Computed values

When GaRhO2(SeO3) in Pna21 (no spin) is calculated with r2SCAN+U+rVV10, the formation energy per atom is -1.23 eV per atom. We ran r2SCAN+U+rVV10 on monoclinic CrSi2O5 in C2/m, No. 12 and found that its formation energy per atom is -2.73 eV per atom. When SnGeO4 in I41/a is calculated with r2SCAN+rVV10, the formation energy per atom is -1.89 eV per atom. We ran r2SCAN+rVV10 on LaBi3O6 in I4/mmm and found that its formation energy per atom is -1.90 eV per atom. We ran r2SCAN on monoclinic cerium europium erbium nitride (Ce3EuErN5) in P2_1/m, No. 11 and found that its formation energy per atom is -1.68 eV per atom. We ran r2SCAN+rVV10 on orthorhombic nickel zirconium selenide (NiZrSe5) in Pnma, No. 62 and found that its formation energy per atom is -0.72 eV per atom. We ran r2SCAN+rVV10 on Zn2AlO2(AsO4) in Aem2 and found that its formation energy per atom is -2.03 eV per atom. When orthorhombic tantalum rhenium boride (TaReB) in Cmcm, No. 63 is calculated with r2SCAN, the formation energy per atom is -0.56 eV per atom. When hexagonal lanthanum silver scandium oxide (LaAg3Sc2O6) in P6_3/mcm, No. 193 is calculated with r2SCAN, the formation energy per atom is -2.42 eV per atom. We ran r2SCAN on rhombohedral NaBO2 in R-3c, No. 167 and found that its formation energy per atom is -2.44 eV per atom. In experiments on it, the formation enthalpy is -975.7 kJ/mol (298 K). When monoclinic RuSiO6 in P2_1/c, No. 14 is calculated with r2SCAN+rVV10, the formation energy per atom is -1.55 eV per atom. When Ca4Nd4Cu3Al2O16 in Cmcm is calculated with r2SCAN, the formation energy per atom is -2.88 eV per atom. When triclinic platinum phosphide (Pt3P4) in P1, No. 1 is calculated with r2SCAN+rVV10, the formation energy per atom is -0.64 eV per atom. We ran r2SCAN on hexagonal CaNiPd4 intermetallic in P-6m2, No. 187 and found that its formation energy per atom is -0.29 eV per atom. We ran r2SCAN on tetragonal tantalum molybdenum carbide (TaMo4C) in I4/mmm, No. 139 and found that its formation energy per atom is -0.24 eV per atom. When La7B in P21/m is calculated with r2SCAN, the formation energy per atom is -0.10 eV per atom. We ran r2SCAN on tetragonal ZrMnRu4Ga4 intermetallic in P4/mmm, No. 123 and found that its formation energy per atom is -0.42 eV per atom. When monoclinic lanthanum ruthenium hydride (LaRuH6) in P2/c, No. 13 is calculated with r2SCAN, the formation energy per atom is -0.30 eV per atom. We ran r2SCAN+rVV10 on Ni3CuCd4Zn4 in Amm2 and found that its formation energy per atom is -0.07 eV per atom. We ran r2SCAN+rVV10 on orthorhombic niobium nickel arsenide (NbNi2As3) in Pnma, No. 62 and found that its formation energy per atom is -0.45 eV per atom. When orthorhombic Mn2Ni3Ga intermetallic in Cmmm, No. 65 is calculated with r2SCAN, the formation energy per atom is -0.33 eV per atom. When rhombohedral ThNI in R-3m, No. 166 is calculated with vdW-DF-cx, the formation energy per atom is -1.77 eV per atom. When rhombohedral yttrium ruthenium antimonide (Y3RuSb6) in R-3m, No. 166 is calculated with r2SCAN+rVV10, the formation energy per atom is -0.67 eV per atom. We ran r2SCAN on Ni2Pt3 in P-3m1 and found that its formation energy per atom is -0.12 eV per atom.